{"compound": "Ti7Cu3Al4", "space_group": "P4mm, no. 99", "system": "ε_biax = -2% in the (001) plane", "method": "PBE", "net magnetic moment μ [Bohr magnetons per atom]": 0.00}